Calculated properties

Q: What does MACE-MPA-0 (machine-learned potential) give for Mn₆ZnHgCN [P4/mmm] (2 + 2 superlattice)?
A: The average volume per atom is 12.1 Å³/atom.